compound & system & theory & remark & C_Q (e²qQ/h) of ¹⁷O [MHz] \\
\hline
melt-quenched amorphous InGaZnO4 (quench rate 270 K/ps) & O atom (bonded to 1 In, 2 Ga and 1 Zn at 1.88 to 2.34 Å), sample 5, generated by quenching, no defect introduced & HSE06 on r2SCAN geometries & such values missed their lab check; a learned potential made the glass & -3.16 \\